First-principles data

As measured, CuS (P63/mmc) has a formation enthalpy of -53.1 kJ/mol (298 K). r²SCAN gives orthorhombic CuS (Cmcm) a heat of formation of -0.28 eV per atom.